Relaxed structures from a DFT study of Sc on Hf's site next to a vacancy of O in HfO2 (P21/c)

They can include metastable forms and reference structures, such as a clean host or a free molecule. Learned potentials proposed many of the starting structures, and made any amorphous part.

A periodic cell (Hf47O95Sc, charge +1), relaxed in r2SCAN:
143
Lattice="-4.2421 10.3633 -5.2226 4.2421 10.3633 5.2226 11.0983 -5.1817 -5.2226" pbc="T T T"
Hf 7.751 7.526 -8.906
O 6.114 6.486 -7.965
O 6.639 3.951 -7.729
O 6.666 9.116 -7.721
O 8.51 6.808 -7.056
O 3.347 6.936 -7.011
O 8.468 1.858 -6.91
Hf 5.078 8.009 -6.751
Hf 5.097 2.82 -6.743
Hf -0.021 7.984 -6.747
Hf 7.314 0.226 -6.291
Hf 2.199 5.399 -6.319
Sc 7.105 5.492 -6.35
Hf 2.203 10.591 -6.316
Hf 7.305 10.573 -6.307
O 9.061 -0.821 -6.065
O 3.923 4.328 -6.046
O -1.228 9.438 -5.977
O 3.926 9.529 -6.043
O 9.025 9.49 -6.025
O 10.857 -3.863 -5.337
O 5.737 1.337 -5.335
O 10.907 1.305 -5.331
O 0.628 6.516 -5.331
O 10.816 6.518 -5.309
O 5.685 6.558 -5.317
O 0.625 11.694 -5.333
O 5.74 11.708 -5.342
O 10.845 11.707 -5.328
O 10.983 3.887 -5.24
O 6.225 3.847 -5.117
O 1.121 9.032 -5.12
O 6.241 9.038 -5.111
O 8.077 5.983 -4.514
O -2.149 11.258 -4.454
O 8.048 0.852 -4.394
O 2.935 6.027 -4.413
O 2.937 11.231 -4.407
O 8.055 11.23 -4.414
Hf 9.775 -0.228 -4.135
Hf 4.665 4.955 -4.135
Hf -0.447 10.157 -4.135
Hf 4.672 10.155 -4.138
Hf 9.775 10.151 -4.13
Hf 9.772 15.333 -4.122
Hf 9.785 5.078 -3.999
Hf 6.881 2.389 -3.715
Hf 11.973 2.358 -3.691
Hf 6.89 7.531 -3.724
Hf 1.811 7.563 -3.73
Hf 12.005 7.585 -3.688
Hf 1.764 12.741 -3.695
Hf 6.879 12.742 -3.699
Hf 11.968 12.789 -3.668
O 8.617 3.475 -3.491
O 8.588 -1.719 -3.438
O 3.48 3.456 -3.42
O 3.508 8.63 -3.437
O 8.613 8.616 -3.436
O -1.642 13.825 -3.404
O 3.477 13.828 -3.417
O 8.594 13.814 -3.429
O -1.697 8.787 -3.233
O 5.308 1.26 -2.727
O 10.408 1.264 -2.734
O 0.196 6.434 -2.731
O 5.313 6.432 -2.721
O 10.437 6.462 -2.672
O 0.19 11.611 -2.714
O 5.297 11.619 -2.723
O 10.457 11.629 -2.716
O 5.292 16.799 -2.724
O 5.785 -1.25 -2.501
O 0.691 3.933 -2.507
O 5.799 3.92 -2.499
O 10.926 3.944 -2.501
O 0.723 9.085 -2.522
O 5.808 9.093 -2.505
O 10.906 9.116 -2.485
O 0.673 14.288 -2.483
O 5.793 14.288 -2.504
O 2.516 1.698 -1.823
O 12.714 1.724 -1.826
O 7.614 1.753 -1.805
O 2.5 6.893 -1.811
O 7.646 6.868 -1.85
O 12.734 6.93 -1.781
O 2.491 12.086 -1.788
O 7.617 12.084 -1.804
O 2.502 17.254 -1.809
Hf -0.772 7.825 -1.618
Hf -0.873 2.807 -1.517
Hf 4.236 2.791 -1.531
Hf 9.338 2.808 -1.532
Hf 4.228 7.983 -1.523
Hf 9.328 8.009 -1.509
Hf -0.931 13.155 -1.522
Hf 4.222 13.173 -1.527
Hf 1.326 0.215 -1.089
Hf 1.378 5.353 -1.068
Hf 6.438 5.396 -1.093
Hf 11.574 5.408 -1.051
Hf 1.308 10.593 -1.099
Hf 6.432 10.583 -1.095
Hf 1.311 15.772 -1.074
O 3.065 4.288 -0.788
O 8.174 4.324 -0.829
O 13.28 4.317 -0.804
O 2.997 9.468 -0.804
O 8.144 9.487 -0.804
O 3.032 14.681 -0.797
O 4.865 6.512 -0.112
O 9.979 6.535 -0.101
O 4.846 11.69 -0.117
O 0.252 3.825 0.112
O 5.373 3.843 0.118
O 10.474 3.853 0.108
O 5.336 9.029 0.106
O 10.475 9.05 0.112
O 0.25 14.22 0.128
O 5.356 14.202 0.098
O 0.251 19.391 0.118
O 2.081 6.045 0.825
O 12.281 6.042 0.832
O 7.187 6.065 0.791
O 2.013 11.198 0.818
O 7.174 11.233 0.795
O 2.085 16.47 0.852
Hf 3.803 4.953 1.111
Hf 8.901 4.969 1.082
Hf 3.771 10.146 1.085
Hf 8.897 10.157 1.091
Hf 3.788 15.316 1.062
Hf 6.002 7.555 1.524
Hf 11.104 7.566 1.529
Hf 6.004 12.731 1.517
O 2.566 8.649 1.79
O 7.707 8.66 1.817
O 2.626 13.811 1.79
O 4.427 6.44 2.506
O 4.424 11.623 2.494
O 4.895 9.105 2.717
Hf 3.345 7.989 3.698

A periodic cell (Hf47O95Sc, net moment 1 μB), relaxed in r2SCAN:
143
Lattice="-4.2421 10.3633 -5.2226 4.2421 10.3633 5.2226 11.0983 -5.1817 -5.2226" pbc="T T T"
Hf 7.753 7.547 -8.927
O 6.164 6.452 -7.945
O 6.662 3.948 -7.705
O 6.672 9.112 -7.722
O 8.451 1.783 -6.972
O 8.513 6.835 -7.035
O 3.368 6.918 -7.017
Hf 5.081 8.013 -6.756
Hf 5.092 2.803 -6.745
Hf -0.016 7.99 -6.745
Hf 7.325 0.236 -6.309
Hf 2.198 5.4 -6.309
Hf 7.235 5.436 -6.315
Hf 2.192 10.589 -6.312
Hf 7.313 10.582 -6.311
O 9.047 -0.849 -6.047
O 3.927 4.323 -6.035
O -1.209 9.469 -6.006
O 3.923 9.519 -6.043
O 9.025 9.484 -6.027
O 10.849 -3.858 -5.333
O 5.738 1.342 -5.331
O 10.885 1.299 -5.311
O 0.627 6.518 -5.335
O 5.736 6.527 -5.34
O 10.832 6.516 -5.331
O 0.628 11.701 -5.333
O 5.739 11.704 -5.336
O 10.851 11.693 -5.336
O 6.241 3.857 -5.112
O 1.119 9.03 -5.122
O 6.23 9.028 -5.11
O 8.06 6.019 -4.457
O 8.041 0.845 -4.392
O 2.938 6.043 -4.41
O 2.938 11.229 -4.411
O 8.049 11.226 -4.41
O -2.163 11.252 -4.433
Hf 9.785 -0.208 -4.144
Hf 4.646 4.958 -4.126
Hf 9.794 5.001 -4.084
Hf -0.453 10.133 -4.113
Hf 4.66 10.147 -4.134
Hf 9.78 10.154 -4.133
Hf 9.773 15.323 -4.136
Hf 6.883 2.376 -3.706
Hf 11.966 2.373 -3.721
Hf 1.759 7.566 -3.693
Hf 6.885 7.555 -3.699
Hf 12 7.563 -3.699
Hf 1.761 12.734 -3.696
Hf 6.874 12.738 -3.696
Hf 12.013 12.757 -3.66
O 8.613 3.458 -3.469
O 8.603 -1.731 -3.432
O 3.481 3.452 -3.421
O 3.501 8.629 -3.431
O 8.606 8.629 -3.427
O -1.638 13.824 -3.406
O 3.482 13.819 -3.421
O 8.601 13.813 -3.423
O -1.676 8.729 -3.331
O 5.305 1.256 -2.724
O 10.408 1.263 -2.722
O 0.208 6.423 -2.727
O 5.313 6.434 -2.729
O 10.422 6.446 -2.712
O 0.183 11.624 -2.72
O 5.3 11.615 -2.722
O 10.412 11.63 -2.724
O 5.304 16.8 -2.725
O 5.796 -1.254 -2.501
O 0.686 3.917 -2.497
O 5.795 3.921 -2.498
O 10.915 3.931 -2.491
O 0.727 9.113 -2.526
O 5.808 9.1 -2.5
O 10.911 9.117 -2.497
O 0.68 14.291 -2.491
O 5.794 14.287 -2.496
O 2.507 1.708 -1.811
O 7.612 1.745 -1.801
O 12.721 1.722 -1.813
O 2.514 6.899 -1.802
O 7.63 6.895 -1.817
O 12.726 6.916 -1.792
O 2.491 12.083 -1.793
O 7.61 12.091 -1.797
O 2.506 17.264 -1.806
Sc -0.839 7.903 -1.563
Hf -0.883 2.806 -1.519
Hf 4.223 2.802 -1.519
Hf 9.341 2.806 -1.526
Hf 4.224 7.988 -1.524
Hf 9.341 8.001 -1.518
Hf -0.888 13.171 -1.52
Hf 4.213 13.17 -1.52
Hf 1.327 0.209 -1.083
Hf 1.329 5.4 -1.084
Hf 6.441 5.396 -1.09
Hf 11.561 5.401 -1.075
Hf 1.3 10.559 -1.1
Hf 6.434 10.58 -1.086
Hf 1.326 15.77 -1.081
O 3.049 4.303 -0.801
O 8.171 4.322 -0.822
O 13.275 4.313 -0.808
O 3.031 9.487 -0.809
O 8.158 9.497 -0.812
O 3.046 14.682 -0.804
O 4.873 6.516 -0.115
O 9.983 6.521 -0.111
O 4.858 11.696 -0.111
O 0.253 3.826 0.11
O 5.367 3.848 0.116
O 10.474 3.848 0.116
O 0.115 9.048 0.083
O 5.353 9.03 0.112
O 10.47 9.031 0.114
O 0.251 14.21 0.115
O 5.362 14.208 0.112
O 0.244 19.388 0.123
O 12.291 6.041 0.819
O 2.085 6.059 0.813
O 7.185 6.052 0.804
O 2.041 11.212 0.816
O 7.178 11.229 0.806
O 2.08 16.435 0.826
Hf 3.789 4.963 1.091
Hf 8.902 4.965 1.088
Hf 3.773 10.141 1.088
Hf 8.903 10.149 1.089
Hf 3.798 15.329 1.092
Hf 6.004 7.556 1.523
Hf 11.116 7.56 1.522
Hf 5.998 12.73 1.524
O 2.592 8.639 1.794
O 7.721 8.647 1.806
O 2.619 13.815 1.796
O 4.434 6.438 2.499
O 4.426 11.614 2.5
O 4.912 9.101 2.724
Hf 3.346 7.981 3.698

A periodic cell (Hf47O95Sc, charge -1), relaxed in r2SCAN:
143
Lattice="-4.2421 10.3633 -5.2226 4.2421 10.3633 5.2226 11.0983 -5.1817 -5.2226" pbc="T T T"
Hf 7.746 7.544 -8.903
O 6.146 6.465 -7.973
O 6.644 3.903 -7.693
O 6.667 9.117 -7.719
O 8.493 1.719 -7.021
O 3.366 6.914 -7.02
O 8.483 6.945 -7.028
Hf 5.103 2.827 -6.725
Hf -0.018 7.987 -6.744
Hf 5.12 7.954 -6.739
Hf 7.319 0.219 -6.31
Hf 2.206 5.403 -6.304
Sc 7.338 5.404 -6.309
Hf 2.207 10.574 -6.307
Hf 7.308 10.582 -6.31
O 9.036 -0.867 -6.036
O 3.933 4.327 -6.038
O 9.055 4.305 -6.022
O -1.191 9.499 -6.037
O 3.929 9.494 -6.038
O 9.045 9.524 -6.042
O 10.856 -3.849 -5.342
O 10.852 1.338 -5.332
O 5.765 1.377 -5.33
O 0.611 6.515 -5.338
O 5.715 6.501 -5.309
O 10.858 6.52 -5.336
O 0.626 11.698 -5.338
O 5.734 11.698 -5.337
O 10.848 11.709 -5.329
O 1.118 9.022 -5.11
O 6.241 9.021 -5.113
O 8.046 0.855 -4.406
O 2.921 6.04 -4.417
O 8.054 6.046 -4.381
O -2.175 11.222 -4.411
O 2.932 11.215 -4.402
O 8.044 11.226 -4.403
Hf 9.746 4.961 -4.152
Hf 9.77 -0.221 -4.128
Hf 4.687 4.952 -4.146
Hf -0.454 10.143 -4.133
Hf 4.664 10.139 -4.139
Hf 9.771 10.146 -4.13
Hf 9.774 15.333 -4.106
Hf 6.849 2.376 -3.712
Hf 11.985 2.379 -3.699
Hf 1.765 7.545 -3.699
Hf 6.876 7.53 -3.715
Hf 11.984 7.553 -3.7
Hf 1.759 12.736 -3.703
Hf 6.877 12.742 -3.694
Hf 11.975 12.748 -3.68
O 8.596 -1.726 -3.422
O 8.585 3.442 -3.432
O 3.479 3.454 -3.422
O -1.627 8.632 -3.425
O 3.488 8.629 -3.426
O 8.602 8.636 -3.427
O -1.621 13.821 -3.438
O 3.486 13.815 -3.433
O 8.576 13.836 -3.428
O 5.295 1.253 -2.727
O 10.412 1.259 -2.723
O 0.196 6.429 -2.725
O 5.308 6.439 -2.705
O 10.42 6.439 -2.722
O 0.191 11.618 -2.728
O 5.294 11.621 -2.727
O 10.416 11.603 -2.718
O 5.301 16.803 -2.724
O 5.793 -1.255 -2.497
O 0.683 3.922 -2.496
O 5.809 3.933 -2.537
O 10.901 3.924 -2.5
O 0.684 9.109 -2.5
O 5.795 9.115 -2.5
O 10.917 9.102 -2.496
O 0.689 14.292 -2.507
O 5.789 14.294 -2.497
O 2.501 1.73 -1.793
O 7.595 1.741 -1.783
O 12.721 1.738 -1.793
O 2.5 6.912 -1.793
O 7.61 6.924 -1.784
O 12.73 6.906 -1.799
O 2.498 12.096 -1.8
O 7.598 12.104 -1.789
O 2.497 17.274 -1.798
Hf -0.887 2.805 -1.519
Hf 4.224 2.81 -1.535
Hf 9.326 2.808 -1.53
Hf -0.893 8.004 -1.514
Hf 4.229 7.989 -1.527
Hf 9.338 7.991 -1.529
Hf -0.91 13.165 -1.531
Hf 4.222 13.173 -1.526
Hf 1.324 0.219 -1.083
Hf 1.323 5.398 -1.085
Hf 6.44 5.406 -1.092
Hf 11.551 5.398 -1.089
Hf 1.324 10.58 -1.087
Hf 6.44 10.586 -1.095
Hf 1.317 15.762 -1.083
O 3.053 4.323 -0.818
O 8.165 4.331 -0.821
O 13.278 4.325 -0.811
O 3.057 9.507 -0.817
O 8.174 9.518 -0.819
O 3.045 14.685 -0.817
O 4.867 6.52 -0.106
O 9.978 6.521 -0.113
O 4.867 11.7 -0.115
O 0.246 3.848 0.115
O 5.366 3.846 0.095
O 10.466 3.847 0.111
O 0.274 9.029 0.115
O 5.364 9.028 0.115
O 10.471 9.036 0.114
O 0.246 14.214 0.116
O 5.355 14.209 0.113
O 0.246 19.4 0.126
O 2.065 6.046 0.816
O 7.173 6.043 0.816
O 12.284 6.047 0.811
O 2.071 11.229 0.812
O 7.176 11.224 0.817
O 2.056 16.409 0.816
Hf 3.79 4.964 1.086
Hf 8.903 4.968 1.087
Hf 3.789 10.146 1.086
Hf 8.897 10.144 1.089
Hf 3.78 15.331 1.089
Hf 5.999 7.554 1.527
Hf 11.123 7.559 1.525
Hf 6.004 12.741 1.523
O 2.618 8.636 1.8
O 7.728 8.634 1.794
O 2.615 13.814 1.798
O 4.426 6.438 2.504
O 4.435 11.617 2.497
O 4.925 9.106 2.73
Hf 3.347 7.997 3.708
